DFT results

| compound | space group | system | functional | remark | result |
|---|---|---|---|---|---|
| bcc tantalum | - | substitutional Co atom (Co(Ta)) | GGA-PBEsol | this method missed its lab check | relaxation volume -7.7 Å³; slope of the defect formation energy versus biaxial strain in the (110) plane (tensile positive) 96 meV/%; ∂E_form/∂ε for [100] uniaxial loading with free lateral relaxation, tensile strain positive 26 meV/% |
| CHCHCH(ads) → C2H2(ads) + CH(ads) on CoSi2(111) with Si termination | - | - | harmonic transition-state theory on optB88-vdW//rev-vdW-DF2 | the same calculation in rev-vdW-DF2 missed its lab check on barriers | log10 of the forward rate coefficient in s⁻¹ at 200 °C -1.0; log10 of the forward rate coefficient in s⁻¹ at 300 °C 1.4; log10 of the forward rate coefficient in s⁻¹ at 400 °C 3.1; 300 °C reverse rate constant per site at unit coverages, log10(k/s⁻¹) 8.3 |
| cubic titanium carbide | Fm-3m | Au diffusing by the vacancy mechanism, on the C sublattice, in a pair with one C vacancy | r²SCAN | not checked against measurements; activation energies built on it missed their lab check | Em (3D) 3.20 eV; highest saddle-point energy for solute jumps, relative to the most stable solute–vacancy pair 1.71 eV |
| amorphous In-Ga-Zn oxide (In:Ga:Zn = 5:1:3) | - | Ga atom (bonded to 4 O at 1.80 to 1.90 Å), defect-free, quenched sample 1 | LAK on r²SCAN geometries | such values missed their lab check; a learned potential made the glass; the sign means little, as η is near 1 | gallium-71 quadrupolar coupling C_Q 18.5 MHz |
| neutral S atom interacting with a neutral I atom in vacuum | - | zero of energy at infinitely separated atoms, lowest electronic state obtained | scalar-relativistic CCSD(T) | not checked against measurements | interatomic potential at 0.4 Å 2834.7 eV; interatomic potential at 0.5 Å 1548.2 eV; interatomic potential at 0.6 Å 923.8 eV; interatomic potential at 0.7 Å 556.4 eV; interatomic potential at 0.8 Å 348.1 eV; interatomic potential at 0.9 Å 228.6 eV |
| gaseous VCl2 | - | name: vanadium dichloride | r²SCAN-D4//ωB97X-D3(BJ) | not checked against measurements | ionisation energy (vertical) 9.18 eV; adiabatic ionization energy (AIE) 8.86 eV; vertical electron affinity EA_v 1.41 eV; adiabatic electron affinity 1.57 eV; anion VDE 1.83 eV |
| Al atom dissolved interstitially in amorphous SiO2 | - | total charge +2, EF halfway between the band edges, sample mean over cells with the metal at each cell's lowest-energy site | HSE06 on r²SCAN geometries | not checked against measurements; a learned potential made the glass; charge or spin leaves the guest in some cells | dissolution energy with respect to a free Al atom -1.28 eV |
| Mo | Im-3m | As on Mo's site | r²SCAN + defect scattering theory | - | residual resistivity increase per at.% of defects, dilute limit 6.97 μΩ cm per at.% |
| low-density a-InGaZnO4 model with ρ = 5.53 g·cm⁻³ | - | O atom (bonded to 1 In and 3 Zn; 3.54 Å from the defect) at interstitial H (charge +1; as a hydroxyl; nearest metals In at 2.6 Å, In at 2.7 Å, Zn at 2.8 Å, Zn at 3.0 Å and In at 3.1 Å) | HSE06 on r²SCAN geometries | such values missed their lab check; a learned potential made the glass | C_Q (e²qQ/h) of ¹⁷O -1.72 MHz |
| aqueous [Co(H2NSO3)(H2O)5]⁺ | - | octahedral, quartet, ligand bound by 1 amide N; ligand, in any protonation state: sulfamate | ωB97M-V/SMD//B3LYP-D4 with no outer waters | - | E_HOMO -10.423 eV; ε_LUMO (orbital may be diffuse) 0.426 eV; gas-to-solution transfer energy (continuum solvent model) -459.6 kJ mol⁻¹; molecular dipole moment referenced to the center of mass 24.90 D |
| aqueous oxidation of the Si-Si bond of Si(OSiH3)3-SiH3 (a cluster model of silicon under its native oxide) by H2O2 | - | one-step oxidation pathway at c_etchant = 1 M, model with 3 additional explicit H₂O | ωB97M-V/SMD//B3LYP-D4 | this method missed its lab check | ΔEel(separated reactants → reactant complex) -27.8 kJ mol⁻¹; electronic energy of the transition state relative to the separated reactants (2 Si-O bonds form, Si-Si breaks, O-O breaks and 4 H transfers) 48.4 kJ/mol; relative electronic energy of the product complex (separated reactants set to zero) -579.9 kJ mol⁻¹ |
| RhAl (CsCl-type) (111) plane, Rh-terminated, no roughness or adsorbates | - | single primitive cell in the surface plane, no lateral supercell | r²SCAN + Boltzmann transport | this method missed its lab check on pure metals | diffusivity of surface scattering, 1 - p (0 if perfectly specular) 0.497; resistivity increase due to surface scattering times film thickness, per surface, for thick films 14.10 μΩ cm nm; complement of the specularity parameter, 1 - p, before structural relaxation (0 for specular scattering) 0.497; fully diffuse value of one surface's contribution to (ρ − ρ0)d in a thick film 28.36 μΩ cm nm |
| α-cristobalite SiO2(101) surface with 4.9 single silanol groups per nm² | - | O atom (in C6H19HfInN3O2; bonded to H and In; accepting an H bond from O) of the adsorbed product of the step In-O-H* + Hf(NMe2)4 → In-O-Hf(NMe2)3* + HNMe2 (earlier: InMe3 binds at O-H and loses Me as CH4, then H2O replaces the grafted group's Me with OH, releasing CH4 (twice)), surface coverage 0.61 nm⁻² | HSE06 ΔSCF on r²SCAN+rVV10 geometries | not checked against measurements; the product may have lower forms | O 1s binding energy shift relative to O bonded to 2 H in gas-phase H2O -2.61 eV |
| reaction Ru(Me-amd)2(CO)2* + O* → Ru(Me-amd)2(CO)* + CO2* on Ru(10-15) | - | Me-amd: N,N'-dimethylacetamidinate | r²SCAN+rVV10//rev-vdW-DF2 | the same calculation in rev-vdW-DF2 missed its lab check; only an estimate, as no saddle converged | barrier height from the separately adsorbed reactants 2.21 eV |
| amorphous HfO2 with 6.7 OH/nm² | - | reaction O-H* + HfCp(NMe2)3 → O-Hf(C5H5)(NMe2)2* + HNMe2 (HfCp(NMe2)3 = (cyclopentadienyl)tris(dimethylamido)hafnium) at a full inhibitor layer of 3-hexyne (bound by hexyne + H* → C6H11*; 2.5 per nm²), less one molecule per cell,, surface cell area 1.19 nm², p = 10 Pa | transition-state theory on optB88-vdW//r²SCAN+rVV10 | not checked against measurements; a spectator ligand has slipped on or left its metal; includes a rearrangement of the surface; one patch of a glass that a learned potential made; with estimated vibrations | log10(r_net / s⁻¹) per site at 150 °C, competing reactions neglected 2.8; log10(r_net / s⁻¹) per site at 250 °C, competing reactions neglected 2.0; log10(r_net / s⁻¹) per site at 350 °C, competing reactions neglected 1.0 |
| amorphous In-Zn oxide (In:Zn = 2:1) | - | In atom (neighbours O at 2.12, 2.14, 2.15 and 2.23 Å; nearest metal Zn at 3.12 Å; 2.04 Å from the defect) with the most spin in its sphere at an O vacancy (charge +1; the missing O was bonded to 2 In and 1 Zn; nearest metals Zn at 2.0 Å, In at 2.0 Å, In at 2.0 Å, In at 3.6 Å and Zn at 3.6 Å) | LAK on r²SCAN geometries | a learned potential made the glass; the structure isn't a minimum in HSE06; it may ionize in a larger cell; this form is never the stable one in HSE06 | l = 0 component of the spin population in the atom's PAW augmentation sphere 0.143 electrons; p-orbital spin population in the atom's PAW sphere 0.097 electrons; net spin of d character in the atom's projector augmented-wave sphere -0.003 electrons |
| (0001) face of 4H-SiC with each surface silicon capped by a single OH group | - | band of the rock of CH3 bonded to Si (mixed with the antisymmetric Si-C stretch of CH3 bonded to Si; the 2nd highest in wavenumber of 3 such; 2 modes per cell) at the reacting site after the step O-H* + SiMe3(NMe2) → O-SiMe3* + HNMe2, simulation cell of 1.0 nm² | GGA-PBEsol | not checked against measurements; an idealized termination; the product may have lower forms; rough, from few k-points | absolute IR intensity A per cell (E ∥ surface, both directions summed) 84 km/mol |
| the gas-phase ion-pair formation e⁻ + Fe(acac)2 → Fe(acac)⁺ + acac⁻ + e⁻ | - | acac: acetylacetonato | B2GP-PLYP-D3(BJ)//ωB97X-D3(BJ) | not checked against measurements | thermochemical reaction threshold ΔE(0 K) 8.35 eV |
| amorphous In-Ga-Zn-O (In:Ga:Zn = 3:1:2) | - | Zn atom (neighbours O at 1.94, 2.04, 2.16 and 2.21 Å; H at 1.66 Å; nearest metal Zn at 2.90 Å; 1.66 Å from the defect) at interstitial H (charge -1; as H on metal; nearest metals Zn at 1.7 Å, In at 2.0 Å, Ga at 2.9 Å, Zn at 2.9 Å and Zn at 3.2 Å) | HSE06 on r²SCAN geometries | such values missed their lab check; a learned potential made the glass; usually not the lowest form at this charge | ⁶⁷Zn C_Q -25.3 MHz; EFG asymmetry parameter η 0.31 |
| perovskite CaTiO3 with 1 Mg for Ti and 2 La for Ca in 8 formula units | - | lowest arrangement found, stress-free, space group P1 | r²SCAN+rVV10 | not checked against measurements | mean Mg–X distance (X = bonded atom) 2.036 Å; length of the shortest bond to any magnesium atom 2.014 Å; effective coordination number (ECoN) of Mg 6; greatest distance of any Mg atom from its ideal site 0.06 Å; greatest distance of any O atom from its ideal site 0.47 Å |
| Mn segregant at the Ta-terminated Rh(111)/WC-type TaN(0001) coincidence interface | - | 1 solute per 1.00 nm², 16:13 surface unit cell match, twist angle 13.9°, TaN strain 1.5% and 1.5% | RPBE | not checked against measurements; an idealized interface, with no sites tried inside the TaN | solute binding energy at the most stable site relative to a substitutional site in bulk Rh, negative if bound 0.00 eV |
| Ru(0001) (bare) versus SiOCH, represented by methylated amorphous SiO2 with 2.8 Si–CH3 and 1.4 OH per nm² | - | initial uptake of tricarbonyl(trimethylenemethane)ruthenium after the inhibitor N,N-dimethylaniline (100 Pa; a layer with a one-molecule gap in each cell wherever it stays), partial pressure of the precursor: 10 Pa | transition-state theory on r²SCAN+rVV10 (no better than guessing on published processes) | this method missed its lab check on sticking probabilities; first steps on ideal surfaces, not a film's selectivity; one patch of a glass that a learned potential made; the slab may have a lower form; this approach missed its lab check on selectivity; uptake on Ru(0001) may be too high; uptake on SiOCH may be too low | log10(R_Ru(0001)/R_SiOCH) for uptake at 150 °C 11.0 |
| V_O with added N near the a-HfO2/a-InGa3Zn2O8 interface | - | z = 1.0 Å into amorphous HfO2, with z = 0 at interface 1 | r²SCAN | one site in one model; one charge is only metastable; includes a wider rearrangement of the stack; the same calculation in HSE06 missed its lab check | Et − Ev (+3/+2), a-InGa3Zn2O8 1.74 eV |
| amorphous Al2O3 with 7.2 OH/nm² | - | reaction O-H* + Si3H8 → O-SiH2(SiH3)* + SiH4, surface cell area 1.11 nm², p = 10 Pa | transition-state theory on optB88-vdW//r²SCAN+rVV10 | r2SCAN+rVV10 missed its lab check on sticking probabilities; a higher saddle may lie on the way; includes a surface proton's move; one patch of a glass that a learned potential made; other bonds change too; the slab has a lower form; with estimated vibrations | log10 of the forward rate constant from the adsorbed state (s⁻¹) at 250 °C 1.0 |
| gaseous Sn(allyl)Me3⁻ | - | doublet, anion of: (allyl)trimethyltin | ωB97X-D3(BJ) | the ion is at best metastable | shortest centre–ligand Sn–C bond distance 2.182 Å; longest center-to-ligand Sn–C distance 4.029 Å; minimum C-Sn-C angle 96 deg; maximum C-Sn-C angle 101 deg; smallest C-Sn-allyl angle 79 degrees; largest C-Sn-allyl angle 174 degrees |
| gas-phase reaction MoH6 + NH3 → MoH5(NH2) + H2 | - | - | transition-state theory on r²SCAN-D4//PBE0-D3(BJ) | not checked against measurements; the reactants first form a complex; the barrier from the reactants' complex may be much higher | log10(k′/s⁻¹), with k′ the pseudo-first-order rate constant at 100 Pa co-reactant and 200 °C 6.4; log10(k′/s⁻¹), with k′ the pseudo-first-order rate constant at 100 Pa co-reactant and 300 °C 6.0; log10(k′/s⁻¹), with k′ the pseudo-first-order rate constant at 100 Pa co-reactant and 400 °C 5.7 |
| gaseous Rh(O)H | - | name: hydridooxorhodium | ωB97M-V//ωB97X-D3(BJ) | a ground state's spin is unsure | E(anion//anion) − E(anion//neutral) -0.10 eV |
| reaction of OH⁻(aq) with the low-k SiOCH model cluster Si(CH3)(OH)2-OSi(OH)3 that cleaves the Si–O bond | - | microsolvated by 3 extra waters, 1 mol/L etchant, associative route | LC-ωPBE-D3(BJ)/SMD//B3LYP-D4 | this method missed its lab check | Gibbs free energy of the reactant complex relative to the separated reactants at 25 °C -15.1 kJ mol⁻¹; free energy of TS1 (Si–O formation with H transfer) relative to the isolated reactants at 25 °C 43.1 kJ mol⁻¹; Gibbs free energy of the intermediate (adduct) relative to the separated reactants at 25 °C 25.1 kJ mol⁻¹; Gibbs free energy change ΔG on going from the separated reactants to the second TS (Si–O scission) at 25 °C 41.8 kJ mol⁻¹; G_rel of the product complex (25 °C, reference: infinitely separated reactants) -2.5 kJ mol⁻¹ |
| β-Si3N4(0001) with 6.0 NH2 and 6.0 NH per nm² | - | reaction N-H* + SiHCl3 → N-SiCl3* + H2 (first ligand exchange), 1.50 nm² cell | HSE06-D3(BJ)//r²SCAN+rVV10 | - | calculated E_LUMO − E_HOMO of the thin slab before the step (surface states counted) 4.14 eV; energy of the slab's highest occupied state with respect to vacuum prior to reaction -4.87 eV; E_LUMO − E_vac of the slab before reaction -0.73 eV; calculated energy gap of the reacted thin slab including surface states once any gaseous product has left 4.44 eV; position of the slab's highest filled level on the vacuum scale following the reaction and release of any volatile product -5.50 eV; position of the reacted slab's lowest empty electronic state relative to E_vac after release of any product gas -1.06 eV |
| formation of F⁻ and neutral AlF2(thf) by DEA to AlF3(thf) in the gas phase | - | thf: tetrahydrofuran | r²SCAN-D4//ωB97X-D3(BJ) | not checked against measurements | thermochemical reaction threshold ΔE(0 K) 3.75 eV |
| polar orthorhombic (Pca21) ZrO2 with Sc on 3.12% of the cation sites and F on 1.56% of the anion sites | - | 0 GPa, Zr31ScO63F quasirandom supercell, single configuration | r²SCAN+rVV10 | not checked against measurements | unit-cell parameter a 5.269 Å; lattice parameter b 5.059 Å; c-axis lattice parameter 5.085 Å |
| 5-layer stack of BN in Ab Bc Ab Bc Cb stacking | - | sites labeled bottom to top, uppercase for anions and lowercase for cations | rev-vdW-DF2 | not checked against measurements | van der Waals gap between the facing atomic planes of layers 1 and 2 from the bottom 3.272 Å; van der Waals gap between the facing atomic planes of layers 2 and 3 from the bottom 3.258 Å; van der Waals gap between the facing atomic planes of layers 3 and 4 from the bottom 3.259 Å; van der Waals gap between the facing atomic planes of layers 4 and 5 from the bottom 3.289 Å |